Calculated properties

LDA gives HfW2ZrSi4 [Pm] (remark: doubtful: it includes the strain energy of another functional's geometry) a formation energy per atom of -0.50 eV/atom.
SCAN predicts that Cd₃S₂Se [Imm2] (remark: doubtful: it includes the strain energy of another functional's geometry) has a formation energy per atom of -0.74 eV/atom.
LDA gives Ge₄SSeTe₂ [R-3m] a formation energy per atom of -0.15 eV/atom.
PBEsol predicts that CsSbO₂ [C2/c] has a formation energy per atom of -1.54 eV/atom.
WC predicts that Ca₃AuAl₃Si₂ [P-62m] (remark: doubtful: it includes the strain energy of another functional's geometry) has a formation energy per atom of -0.59 eV/atom.
HSE06 gives Pt2Mo-type MoNi₂ [Immm] (remark: doubtful: it includes the strain energy of another functional's geometry) a formation energy per atom of 0.06 eV/atom.
PET-OMat-S (machine-learned potential) gives MnAlSn [Pnma] a formation energy per atom of 0.08 eV/atom.
MACE-MPA-0 (machine-learned potential) gives In₃GaNAs₃ [R3m] a formation energy per atom of 0.03 eV/atom.
PBEsol gives ErCoZn [Imma] a formation energy per atom of -0.24 eV/atom.
optB86b-vdW predicts that FrLuS2 [P63/mmc] (remark: doubtful: it includes the strain energy of another functional's geometry) has a formation energy per atom of -1.94 eV/atom.
LDA predicts that BaAu2GeSe4 [I222] (remark: doubtful: it includes the strain energy of another functional's geometry) has a formation energy per atom of -0.62 eV/atom.
PET-OMAD-S (machine-learned potential) predicts that Ag₂CdSiTe₄ [I-42m] has a formation energy per atom of -0.10 eV/atom.
r2SCAN gives Li5Pd [P-62m] a formation energy per atom of -0.17 eV/atom.
r²SCAN-L gives CaAs₂O₆ [P-31m] a formation energy per atom of -1.85 eV/atom.
vdW-DF2 gives SrPtGa₃ [I4mm] a formation energy per atom of -0.66 eV/atom.
r²SCAN+rVV10 predicts that Sr₂BaPbTe₄ [P2/m] (remark: doubtful: it includes the strain energy of another functional's geometry) has a formation energy per atom of -1.64 eV/atom.
LDA gives Nb₃Pd [Pm-3n] a formation energy per atom of -0.18 eV/atom.
HSE06 gives Be₃Cd₂STe₄ [Cm] a formation energy per atom of -0.53 eV/atom.
r²SCAN+rVV10 predicts that AgCuPS4 [I-4] has a formation energy per atom of -0.31 eV/atom.
WC gives CuAl₂AsS₂ [I-4m2] a formation energy per atom of -0.68 eV/atom.
LDA gives Hf₂Ge [I4/mcm] a formation energy per atom of -0.73 eV/atom.
PBEsol predicts that CaPdGa₂Si [I4mm] has a formation energy per atom of -0.62 eV/atom.
rev-vdW-DF2 gives Nb3S5Te [Cm] (remark: doubtful: it includes the strain energy of another functional's geometry) a formation energy per atom of -1.08 eV/atom.
SG4 predicts that Pd₂P [Fm-3m] has a formation energy per atom of -0.47 eV/atom.
PBEsol gives B₇N₅As₂ [I-4m2] a formation energy per atom of -0.42 eV/atom.
rMS-RPBEl gives Hf₂ZnCu [P4/mmm] a formation energy per atom of -0.16 eV/atom.
LDA predicts that BiInSb2Se6 [R3m] has a formation energy per atom of -0.32 eV/atom.
HSE06 gives WCu₃ [Pmm2] (remark: doubtful: it includes the strain energy of another functional's geometry) a formation energy per atom of 0.46 eV/atom.
PBEsol gives MgZn₃Zr₄Rh₄ [I4mm] a formation energy per atom of -0.51 eV/atom.
OFR2 predicts that ZrV₃C₄ [Pmmm] has a formation energy per atom of -0.59 eV/atom.
LDA gives Rb2TiBrCl5 [I4mm] (remark: doubtful: it includes the strain energy of another functional's geometry) a formation energy per atom of -1.97 eV/atom.
HSE06 predicts that V6CN5 [P-3m1] has a formation energy per atom of -0.95 eV/atom.